Simulation summary

r²SCAN gives monoclinic RhAg2Au8 (space group C2/m) a NN Ag–Au separation of 2.82 Å, a NN Rh–Au separation of 2.83 Å and a smallest gold–gold separation d_min of 2.88 Å.